Simulation summary

* intermediate in the insertion AlF₃(g) + GeH₂(g) → Al(GeH₂F)F₂(g), S = 0, new bonds formed and old bonds not yet broken: PW6B95-D3(BJ)//ωB97X-D3(BJ) (remark: not checked against measurements) enthalpy minus the summed enthalpies of the isolated reactants, all at 298 K -121.4 kJ/mol
* aqueous cleavage of the Si-O bond of SiF-O at a bridgehead of the cage Si(OSiH2O)3SiH (a cluster model of SiO2) by F⁻, 3 additional explicit H₂O, etchant at 1 mol L⁻¹, associative reaction path: PBE0-D3(BJ)/SMD//B3LYP-D4 (remark: this method missed its lab check) activation free energy at 25 °C (largest rise from the reactants or any earlier minimum) 58.9 kJ/mol, log10(k_Eyring/s⁻¹) per bond at 25 °C with 1 mol/L etchant 2.5
* amorphous Al3O3N, reaction Al-O + NH3 → Al-NH2 + H-O of one molecule with one Al-O bond, at one 1.77 Å bond picked as typical, with the attacked Al bonded to 3 O and 1 N, and the leaving O to 3 Al at angles of 112° and 114° to the bond: r2SCAN+rVV10 (remark: a learned potential made the glass; the attacked bond doesn't fully break; a higher saddle may lie on the way) theoretical zone-center band gap of the transition-state supercell 3.70 eV
* adsorbed Rh(CH₂CHCH₂)(CO) on RhAl(110) (mixed Al/Rh termination, AlCl precoverage 4.9 nm⁻²), slab cell with a surface area of 1.01 nm²: rev-vdW-DF2 (remark: an adsorbed state may be short-lived) minimum bond length from adsorbed-species rhodium to surface aluminum 2.54 Å, minimum Rh-Rh bond length between adsorbate and surface 2.99 Å, minimum bond length from adsorbed-species carbon to surface rhodium 2.20 Å, d_max(Rh-C) within the adsorbate 2.50 Å, max. C-C bond length (adsorbate) 1.48 Å, C-O bond length of the adsorbed species 1.15 Å
* an extra Pt atom in hydrogenated amorphous silicon carbonitride (SiCN:H) with 39% H, charge -1, Fermi level at mid-gap, mean over cells' lowest sites: PBEsol on r2SCAN geometries (remark: not checked against measurements; the glass is a bond-switching model) heat of solution relative to bulk Pt 1.85 eV, solution energy with a gas-phase Pt atom as reference -4.56 eV
* shorted capacitor of wurtzite Al0.67Sc0.33N (0001) on Al(111) and under Ru(0001), 8 cation planes thick, ordered alloy with zigzag chains of the rarer cation, fcc Al and hcp Ru strained to fit the film, abrupt single-domain model, polarized toward the top interface, planes counted from the interface that the polarization points away from: r2SCAN+rVV10 (remark: not checked against measurements; an electrode reconstructed) average cation charge from Bader analysis in cation layer 1 2.22 e, average cation charge from Bader analysis in cation layer 2 2.23 e, average cation charge from Bader analysis in cation layer 3 2.22 e, average cation charge from Bader analysis in cation layer 4 2.23 e, average cation charge from Bader analysis in cation layer 5 2.23 e, average cation charge from Bader analysis in cation layer 6 2.23 e
* gaseous Ta(allyl)Cl4, name: (allyl)tetrachlorotantalum: binary-encounter-Bethe (BEB) theory on G0W0 levels//ωB97X-D3(BJ) (remark: not checked against measurements) Maxwell-averaged electron ionisation rate coefficient ⟨σv⟩ at Te = 2 eV 5.7e-16 m³/s, Maxwell-averaged electron ionisation rate coefficient ⟨σv⟩ at Te = 3 eV 5.2e-15 m³/s, Maxwell-averaged electron ionisation rate coefficient ⟨σv⟩ at Te = 5 eV 3.6e-14 m³/s, Maxwell-averaged electron ionisation rate coefficient ⟨σv⟩ at Te = 10 eV 1.9e-13 m³/s
* α-Al₂O₃ [#167], substitutional Zn on the Al site complexed with substitutional C on the O site, charge -1, spin 1, about C1 symmetry, nucleus: Al with 5 O at 1.86 to 1.97 Å and 1 C at 2.07 Å, 2.07 Å from the atom with the most spin: PBEsol on HSE06 geometries ²⁷Al nuclear quadrupole coupling constant (NQCC) -3.97 MHz, spin-up minus spin-down electron count in the atom's Voronoi cell 0.059 electrons
* β-Ga2O3 [C2/m], Si on Ga's site next to Ti on Ga's site, charge +1, spin 1/2, on the Ga site with 4 O at a mean 1.84 Å and the Ga site with 6 O at a mean 2.00 Å, about Cs symmetry, nucleus: Si with 4 O at 1.64 to 1.65 Å, part of the defect, 3.31 Å from the atom with the most spin: DD-PBE0 on HSE06 geometries (remark: the isotropic part lacks core polarization) ²⁹Si isotropic hyperfine coupling constant -0.37 MHz, ²⁹Si dipolar hyperfine coupling T (A∥ = a_iso + 2T) -0.40 MHz
* TiSi₂ [#70], free-standing (001) slab, 2.98 nm thick,, a < b < c setting, 14 atomic layers thick, ordered H adlayer on the top surface at 5.1 atoms/nm², T = 300 K, transport along [100]: r²SCAN (remark: not checked against measurements) Sharvin conductance per unit width with EF shifted by -0.2 eV 23.8 G₀/nm, Sharvin conductance per unit width with EF shifted by -0.1 eV 22.5 G₀/nm, Sharvin conductance per unit width with EF shifted by +0.1 eV 19.5 G₀/nm, Sharvin conductance per unit width with EF shifted by +0.2 eV 19.4 G₀/nm
* gas-phase protolysis Ru(CH2CHCH2)2(cod) + HCOOH → Ru(CH2CHCH2)(HCOO)(cod) + CH3CHCH2, cod: 1,5-cyclooctadiene: PBE0-D3(BJ)//ωB97X-D3(BJ) (remark: the same calculation in ωB97M-V missed its lab check on activation energies; part of the path wasn't followed, so the barrier may be higher; a far lower saddle may exist) 298 K activation enthalpy for the singlet channel measured from the separated-reactant asymptote 38.8 kJ/mol
* monoclinic HfO2 [P21/c], Mg on Hf's site next to Ta on Hf's site, in its lowest form at each charge: HSE06 (remark: the supercell may bias an open shell's anisotropy; not checked against measurements) thermodynamic transition level ε(-1/-2) relative to the valence band maximum at a hydrostatic volumetric strain of -1.5% 5.120 eV, thermodynamic transition level ε(-1/-2) relative to the valence band maximum at a hydrostatic volumetric strain of +1.5% 4.991 eV, defect level E(-1/-2) − Ev, (001) biaxial strain of -2% 5.200 eV, defect level E(-1/-2) − Ev, (001) biaxial strain of +2% 4.921 eV, CTL (-1/-2) referenced to the valence band edge at -1% strain, uniaxial loading along [100] 5.103 eV, CTL (-1/-2) referenced to the valence band edge at +1% strain, uniaxial loading along [100] 4.986 eV
* a-La₂Si₂O₇, reaction La-O + H2 → La-H + H-O of one molecule with one La-O bond, single typical site, bond length 2.64 Å, first shell of target La: 8 O, of leaving O: 1 Si and 3 La, angles to the bond at O: 94°, 98°, 113°: r2SCAN+rVV10 (remark: a learned potential made the glass; other bonds change too; the attacked bond doesn't fully break) ΔE_ZPE at the TS (vs. free gas + empty glass) 0.18 eV, ΔE_ZPE for the reaction (starting from the free gas and the empty glass) 0.17 eV
* TaN(001)/a-Al₂O₃/TaN(001) MIM structure with 4.8 added oxygen atoms per nm², O atom (bonded to 1 Si at 1.72 Å and 2 Al at 1.84 Å; bonded to the added Si; 3.9 Å into the amorphous Al2O3 from the electrode's outer plane) at Si on Al's site (2.9 Å into the amorphous Al2O3 from the electrode's outer plane) in a stack: r2SCAN ΔSCF (remark: atoms' shifts narrowly missed their lab check; one small model of the interface; the stack has a lower, rebuilt form; the oxide's binding energies are probably too high) Fermi-level-referenced O 1s binding energy (calibrated with one measured line) 533.38 eV
* SiH₂Cl₂ adsorbed on AlN(10-10), with one F on each top Al and one H on each top N, adsorbed without dissociation, 1.08/nm²: RPBE-D3//r2SCAN+rVV10 (remark: not checked against measurements; at best metastable, as a reacted form is lower in r2SCAN+rVV10) adsorption energy E_ads (negative = exothermic) -0.43 eV
* the gas-phase dissociative electron attachment e⁻ + GaCl2(NiPr2) → GaCl(NiPr2) + Cl⁻: B2GP-PLYP-D3(BJ)//ωB97X-D3(BJ) (remark: not checked against measurements) thermodynamic energy threshold E_thr at 0 K 0.82 eV
* amorphous In-Ga-Zn oxide (In:Ga:Zn = 5:1:6), O atom (of those within 4 Å) whose 1s level changes most at interstitial H (charge -1): HSE06 ΔSCF on r2SCAN geometries (remark: not checked against measurements; a learned potential made the glass; some sites include a lasting rearrangement of the glass; most sites probably have a lower form) 1σ spread of the O 1s core-level binding-energy shift over 28 sites 0.50 eV
* AlHI on Al/Cu-terminated η2-CuAl(001) (axis setting b < c < a): r2SCAN+rVV10//rev-vdW-DF2 (remark: the same calculation in rev-vdW-DF2 missed its lab check) formation energy from bulk Al and gaseous HI -2.05 eV
* ferroelectric t-PbZr₀.₅Ti₀.₅O₃(001) (P4mm) between (001)-oriented iridium plates with no voltage across them, 16 cation planes thick, ending in (Zr,Ti)O2 below and PbO above, ordered alloy, fcc Ir strained to fit the film, abrupt single-domain model, at the top electrode: r2SCAN+rVV10 (remark: this method missed its lab check; a band edge is near the Fermi level in r2SCAN+rVV10, so carriers may spill into the film; includes any change in the interface's bonding) electron barrier change ΔΦn upon polarization switching (away from the electrode minus toward it) 0.04 eV, effective screening length λ_eff 0.002 Å
* the reaction Mo((CH3)3CN)2(N(CH3)2)2* + H* → Mo((CH3)3CN)2(N(CH3)2)* + HN(CH3)2* on Mo/Si-terminated tetragonal MoSi2(110): harmonic transition-state theory on r2SCAN+rVV10//rev-vdW-DF2 (remark: the same calculation in rev-vdW-DF2 missed its lab check on barriers) log10 of the forward rate constant in s⁻¹ at 200 °C, per site at unit coverages 3.2, log10 of the forward rate constant in s⁻¹ at 300 °C, per site at unit coverages 5.2, log10 of the forward rate constant in s⁻¹ at 400 °C, per site at unit coverages 6.5, log10 of the reverse rate constant in s⁻¹ at 300 °C, per site at unit coverages -7.2
* Ta2AlC [P63/mmc], Mn on C's site: RPBE on r2SCAN geometries (remark: not checked against measurements) defect formation energy of dissolved Mn, carbon chemical potential from diamond, Mn from its bulk 5.61 eV
* gas-phase dissociative ionization e⁻ + BH(NMe2)2 → BH(NMe2) + NMe2⁺ (rearranged) + 2 e⁻: ωB97M-V//ωB97X-D3(BJ) (remark: not checked against measurements) thermodynamic energy threshold E_thr at 0 K 10.61 eV
* Mo solute atom at the [1-10]-axis Σ3 symmetric tilt CSL boundary on the (111) plane of bcc W, one segregated atom for every 0.70 nm² of boundary: PBEsol (remark: the same calculation in r2SCAN missed its lab check) segregation energy at the preferred site with respect to the substitutional position in bulk W (negative = exothermic) -0.11 eV
* a-CaMgSi₂O₆, reaction Ca-O + HF → Ca-F + H-O of one molecule with one Ca-O bond, avg. over 2 typical bond sites: r2SCAN+rVV10 (remark: barely checked against measurements; a learned potential made the glass; probably about 0.2 eV too low, to judge by coupled cluster on molecules; the search is unsure in glasses with a metal; many such bonds gave no path; the molecule may have easier ways to react; at some sites the attacked bond doesn't fully break) E(TS) − E(free molecule) − E(empty glass) 0.08 eV
* alpha-SnO [#129], vacancy on the O sublattice complexed with substitutional N on the O site, charge -1, C1 but nearly C2 symmetry, local vibrational mode: the only one: PBEsol at r2SCAN's lattice (remark: its lab check passed, but had no case like this; may lie within the host's longitudinal optical band) mode frequency (harmonic) 543 1/cm
* OH- and H-passivated Ge(100)-2×1 (one of each per dimer, OH lining one side of the row and H the other), C atom (in C2H5Zn; bonded to 3 H and C) of reacted ZnEt2 (split into C2H6OZn (with OH from the slab, on O) and C2H5 (on Ge)), at a coverage of 0.78/nm²: r2SCAN ΔSCF on r2SCAN+rVV10 geometries (remark: its lab check passed, but had no case like this; other products may be lower) C 1s binding energy (referenced to the vacuum level of the adsorbate-free surface, calibrated to one measured line) 289.06 eV
* TaC [Fm-3m], dissolved Cr, rich limits set by the pure elements or spontaneous vacancies, ignoring other compounds: RPBE on r2SCAN geometries (remark: not checked against measurements) activation energy for interstitial diffusion at equilibrium under Ta-rich conditions, referenced to the most stable site 7.45 eV, activation energy for interstitial diffusion at equilibrium under C-rich conditions, referenced to the most stable site 7.87 eV
* bare Ir(111), band of the bend of CH bonded to two C, Ir and Pt (mixed with the C-C stretch of CH bonded to two C and Pt; wag of CH2 bonded to C and Ir; the 4th highest in wavenumber of 5 such; one mode per cell) at the reacting site after the step Pt(MeCp)Me3 → C9H15Pt* + H* (Pt(MeCp)Me3 dissociates at a C-H bond of the ring's methyl), 1.0 nm² cell: PBEsol (remark: not checked against measurements; the product may have lower forms) infrared intensity I⊥ (per cell, field perpendicular to the surface plane) 0.4 km/mol
* initially bare Rh(100), after adsorbing 7.0 N per nm², 1.15 nm² cell: r2SCAN+rVV10 (remark: its electronic state is in doubt; r2SCAN+rVV10's magnetism here may be an artefact) number of cleaved back bonds in the supercell 0
* GaP (space group F-43m) doped with 3.9×10²⁰ cm⁻³ Sn occupying 1.56% of the Ga sublattice, non-SOC calculation, ordered array of neutral impurities, host at its undoped r2SCAN lattice constants: r²SCAN (remark: not checked against measurements; the sampled k-points may miss some valleys) Fermi level relative to the conduction band minimum 0.135 eV
* Al(N(CH₃)₂)(C₂H₅)₂* → Al(C₂H₅)₂* + N(CH₃)₂* on the Al-terminated D0_23-ZrAl₃(110) surface: rev-vdW-DF2 (remark: this method missed its lab check; a stray imaginary mode, so a lower structure may lie near; a reactant or product has no intact minimum; further bonds break past the saddle) transition-state energy relative to the adsorbed reactant 0.60 eV, energy of the activated complex relative to the reactant in the gas phase -1.53 eV
* bulk La2O3 [P-3m1], etch reaction 1/2 La2O3(s) + 3 HCl(g) + 2 pyridine(g) → LaCl3(py)2(g) + 1.5 H2O(g) (py = pyridine): r2SCAN+rVV10 ΔE_rxn per atom removed (overall reaction) -1.95 eV